Computed values

Q: What does DFT (LDA) give for Hf3WAl2C2 (P3m1)?
A: The density of states within about 0.4 eV of the Fermi energy is 0.353 states/eV per atom.